DFT results

Task: estimate the HSE12 result for triclinic ordered Hf0.25Zr0.75Si2 (P-1, No. 2) (remark: doubtful: it includes the strain energy of another functional's geometry).
Answer: energy relative to the Cm order 0.054 meV/atom

Q: What does PET-OMAD-S (machine-learned potential) give for HfZrS2Se2 (P1) (remark: doubtful: it includes the strain energy of another functional's geometry)?
A: The energy relative to the Cm order is -0.037 meV/atom.

Q: What does DFT-LDA give for triclinic ordered SiS1.5Se0.5 (P-1, No. 2) (ordered P-1 structure with 50% unlike-atom pairs) (remark: doubtful: it includes the strain energy of another functional's geometry)?
A: The energy relative to the Cm order is -0.418 meV/atom.

Task: estimate the HSE06 hybrid DFT result for triclinic VSrSbO6 (P-1, No. 2) (ordered P-1 structure with 67% unlike-atom pairs) (remark: doubtful: it includes the strain energy of another functional's geometry).
Answer: energy relative to the Cm order -3.181 meV/atom

Task: estimate the WC result for orthorhombic Ga2Al2N2PAs (Amm2, No. 38) (ordered Amm2 structure with 67% unlike-atom pairs) (remark: doubtful: it includes the strain energy of another functional's geometry).
Answer: energy relative to the Cm order -2.431 meV/atom

Task: estimate the DFT-LDA result for Bi6Se4S2Te3 (C2/m) (remark: doubtful: it includes the strain energy of another functional's geometry).
Answer: energy relative to the Cm order 0.387 meV/atom

Q: What does PET-OMat-S (machine-learned potential) give for monoclinic Cu10RuCo (Pm, No. 6)?
A: The energy relative to the Cm order is -0.596 meV/atom.

Task: estimate the EAM (force field) result for triclinic PdCo3Fe (P-1, No. 2) (ordered P-1 structure with 75% unlike-atom pairs).
Answer: energy relative to the Cm order -1.807 meV/atom

Task: estimate the HSE12s result for triclinic ordered Al0.25Ga0.75Te0.25Se0.25S0.5 (P1, No. 1) (ordered P1 structure with 0% unlike-atom pairs) (remark: doubtful: it includes the strain energy of another functional's geometry).
Answer: energy relative to the Cm order 25.53 meV/atom

Task: estimate the vdW-DF2 result for triclinic CdAg2GeS3Te (P1, No. 1) (remark: doubtful: it includes the strain energy of another functional's geometry).
Answer: energy relative to the Cm order 3.141 meV/atom

Q: What does HSE06 hybrid DFT give for triclinic ordered Mg0.4Cd0.4Zn0.2S (P1, No. 1) (ordered P1 structure with 60% unlike-atom pairs)?
A: The energy relative to the Cm order is -1.663 meV/atom.

Q: What does WC give for Ag2ZnGeSe3Te (Ama2) (remark: doubtful: it includes the strain energy of another functional's geometry)?
A: The energy relative to the Cm order is 34.60 meV/atom.

Q: What does PBE0 give for triclinic Ge2Bi2Te5 (P1, No. 1) (ordered P1 structure with 61% unlike-atom pairs) (remark: doubtful: it includes the strain energy of another functional's geometry)?
A: The energy relative to the Cm order is 1.831 meV/atom.

Q: What does HSE06 hybrid DFT give for triclinic Al5Ir2NiCo2 (P-1, No. 2) (P-1-type ordering) (remark: doubtful: it includes the strain energy of another functional's geometry)?
A: The energy relative to the Cm order is 95.28 meV/atom.

Task: estimate the HSE06 hybrid DFT result for triclinic ZrTeSe (P1, No. 1) (ordered P1 structure with 67% unlike-atom pairs) (remark: doubtful: it includes the strain energy of another functional's geometry).
Answer: energy relative to the Cm order 1.323 meV/atom

Q: What does HSE06 hybrid DFT give for monoclinic ordered Mg0.5Hg0.5Se (Pm, No. 6)?
A: The energy relative to the Cm order is 0.489 meV/atom.

Task: estimate the MACE-MPA-0 (machine-learned potential) result for triclinic Ga3AlIn2Se6 (P1, No. 1) (P1-type ordering) (remark: doubtful: it includes the strain energy of another functional's geometry).
Answer: energy relative to the Cm order -3.974 meV/atom

Task: estimate the PET-OMAD-S (machine-learned potential) result for triclinic Pt2Ta3ZrGe4 (P1, No. 1) (ordered P1 structure with 44% unlike-atom pairs).
Answer: energy relative to the Cm order -0.448 meV/atom

Task: estimate the BEEF-vdW result for triclinic Sn2GeTeSe3 (P1, No. 1) (ordered P1 structure with 42% unlike-atom pairs) (remark: doubtful: it includes the strain energy of another functional's geometry).
Answer: energy relative to the Cm order -2.983 meV/atom

Task: estimate the r2SCAN+D3(BJ) result for triclinic BiSbS4 (P1, No. 1) (ordered P1 structure with 60% unlike-atom pairs).
Answer: energy relative to the Cm order 0.241 meV/atom

Task: estimate the r2SCAN meta-GGA result for triclinic Sn3Ge3SeS3Te2 (P1, No. 1) (ordered P1 structure with 50% unlike-atom pairs) (remark: doubtful: it includes the strain energy of another functional's geometry).
Answer: energy relative to the Cm order -0.662 meV/atom

Q: What does HSE06 hybrid DFT give for triclinic NiPt2Ti2ZrGe3 (P1, No. 1) (ordered P1 structure with 56% unlike-atom pairs)?
A: The energy relative to the Cm order is -3.993 meV/atom.

Q: What does r2SCAN meta-GGA give for monoclinic In2Cu2MgS5 (Cm, No. 8)?
A: The energy relative to the Cm order is 56.64 meV/atom.

Task: estimate the HSE06 hybrid DFT result for Ag2CdSnSe3Te (Amm2) (remark: doubtful: it includes the strain energy of another functional's geometry).
Answer: energy relative to the Cm order 40.91 meV/atom

Task: estimate the vdW-DF2 result for monoclinic ordered MgYRh2Sn0.5Si1.5 (C2/m, No. 12) (remark: doubtful: it includes the strain energy of another functional's geometry).
Answer: energy relative to the Cm order 10.20 meV/atom

Q: What does r2SCAN meta-GGA give for LiCu2TaSeS3 (Imm2)?
A: The energy relative to the Cm order is 1.907 meV/atom.

Q: What does HSE06 hybrid DFT give for K2CdGeSe3S (P2)?
A: The energy relative to the Cm order is 0.750 meV/atom.

Q: What does PET-MAD-S 1.6 (machine-learned potential) give for triclinic RhPd3La4 (P-1, No. 2) (ordered P1 structure with 25% unlike-atom pairs)?
A: The energy relative to the Cm order is -7.084 meV/atom.

Q: What does HSE06 hybrid DFT give for triclinic Hg2Zn2Cd2S3Se3 (P1, No. 1) (ordered P1 structure with 56% unlike-atom pairs) (remark: doubtful: it includes the strain energy of another functional's geometry)?
A: The energy relative to the Cm order is -0.082 meV/atom.

Q: What does PBEsol+D3(BJ) give for monoclinic ordered Al0.25In0.75Se (Cm, No. 8) (ordered P1 structure with 0% unlike-atom pairs) (remark: doubtful: it includes the strain energy of another functional's geometry)?
A: The energy relative to the Cm order is 7.072 meV/atom.

Q: What does WC give for monoclinic SnHgAg2S3Se (Pm, No. 6) (remark: doubtful: it includes the strain energy of another functional's geometry)?
A: The energy relative to the Cm order is 76.00 meV/atom.

Task: estimate the HSE06 hybrid DFT result for monoclinic SnCdCs2TeSe3 (P21, No. 4).
Answer: energy relative to the Cm order -2.104 meV/atom